crystal & theory & remark & thermochemical threshold energy at 0 K [eV] \\
\hline
the gas-phase dissociative electron attachment e⁻ + CH2Br2 → CHBr2⁻ + H & CCSD(T)//ωB97X-D3(BJ) & not checked against measurements & 2.39 \\